Calculated properties

Calculations on CoPd3 in Pm-3m with PW91 (remark: doubtful) yield a mean density of states in a window of roughly ±0.2 eV centred on EF of 1.622 states/eV per atom and an average band velocity magnitude at EF of 2.192 10⁵ m/s.

With PBE0, we obtain for wurtzite cadmium selenide in P63mc a calculated direct band gap of 1.915 eV. As measured, CdSe (P63mc) has a band gap of 1.74 eV (300 K).

Calculations on a sheet of CuInSe2 with DFT (PBEsol) yield a calculated direct band gap of 0.941 eV.

With CHGNet 0.3.0 (machine-learned potential), we obtain for SrZrO3 in P4mm a wavenumber of the lowest-lying optical phonon at the Brillouin zone centre (negative if imaginary) of 61.70 cm^-1.